Calculated properties

With DFT (r2SCAN), we obtain for interstitial H near the interface of monoclinic HfO2(001) on amorphous SiO2 (0.6 Å into the monoclinic HfO2 from interface 2, bonded to 1 O at charge +2, bonded to 1 Hf + 1 Si at charge -1) (remark: one site in one model; a metastable level in HSE06; a lower state of another sort isn't counted; the H stays a proton, with its electrons on the stack's own atoms; its depth differs with its charge; the same calculation in HSE06 missed its lab check) a +1/0 transition energy with respect to the valence-band top of monoclinic HfO2 of 4.19 eV and a 0/-1 transition energy with respect to the valence-band top of monoclinic HfO2 of 2.42 eV.